DFT results

[r²SCAN on HSE06 geometries] bixbyite In2O3 (Ia-3, #206), Hf on the In site next to an In vacancy, charge -1, spin 1/2, on the In site with 6 O at a mean 2.18 Å and the In site with 6 O at a mean 2.19 Å, about C1 symmetry, nucleus: In with 6 O at 2.12 to 2.22 Å, 2.16 Å from the atom with the most spin (remark: this charge is never the stable one; the isotropic part lacks core polarization): ¹¹⁵In isotropic hyperfine constant = -127 MHz, b(¹¹⁵In) (A∥ = a + 2b) = -2.20 MHz
[DFT-HSE06] InP, Se on the P site next to an In vacancy, charge -1, spin 1/2, about Cs symmetry, nucleus: In with 4 P at 2.54 to 2.57 Å, 2.55 Å from the atom with the most spin, mean of 2 alike (remark: the isotropic part lacks core polarization): ¹¹⁵In isotropic hyperfine constant = -102 MHz, b(¹¹⁵In) (A∥ = a + 2b) = -2.63 MHz
[PBEsol on HSE06 geometries] InGaZnO4 (P2/m, #10), W on the In site next to an In vacancy, Ga and Zn ordered in rows, charge -1, spin 1/2, on the In site with 6 O at a mean 2.19 Å and the In site with 6 O at a mean 2.19 Å, about C1 symmetry, nucleus: In with 6 O at 2.09 to 2.25 Å, 3.27 Å from the atom with the most spin (remark: sensitive to the k-mesh; the isotropic part lacks core polarization): ¹¹⁵In isotropic hyperfine constant = 989 MHz, b(¹¹⁵In) (A∥ = a + 2b) = 8.36 MHz
[r²SCAN on HSE06 geometries] Si, substitutional Au impurity next to a substitutional In impurity, charge 0, spin 1, about C3v symmetry, nucleus: In with 3 Si at 2.54 Å and 1 Au at 2.75 Å, part of the defect, 2.75 Å from the atom with the most spin (remark: the ground state is unsure; the isotropic part lacks core polarization; in a test radical the isotropic part was over 25% off the all-electron value): ¹¹⁵In isotropic hyperfine constant = -56.3 MHz, b(¹¹⁵In) (A∥ = a + 2b) = -4.30 MHz
[PBEsol on HSE06 geometries] rutile SnO2 (P42/mnm), In on Sn's site next to In on Sn's site, charge 0, spin 1, about Cs symmetry, nucleus: In with 6 O at 2.07 to 2.30 Å, part of the defect, 2.25 Å from the atom with the most spin (remark: not a gapped ground state in this method; the isotropic part lacks core polarization): ¹¹⁵In isotropic hyperfine constant = -55.1 MHz, b(¹¹⁵In) (A∥ = a + 2b) = -0.76 MHz
[DD-PBE0 on HSE06 geometries] β-Ga2O3, In on the Ga site next to Mg on the Ga site, charge 0, spin 1/2, on the Ga site with 6 O at a mean 2.00 Å and the Ga site with 6 O at a mean 2.00 Å, about C1 symmetry, nucleus: In with 6 O at 2.08 to 2.20 Å, part of the defect, 4.8 Å from the atom with the most spin (remark: the isotropic part lacks core polarization): ¹¹⁵In isotropic hyperfine constant = -5.92 MHz, b(¹¹⁵In) (A∥ = a + 2b) = 0.39 MHz
[DFT-HSE06] wurtzite GaN (P63mc), Ca on Ga's site next to In on Ga's site, charge +1, spin 1, about Cs symmetry, nucleus: In with 4 N at 2.08 to 2.12 Å, part of the defect, 4.83 Å from the atom with the most spin (remark: the isotropic part lacks core polarization): ¹¹⁵In isotropic hyperfine constant = -3.68 MHz, b(¹¹⁵In) (A∥ = a + 2b) = 0.23 MHz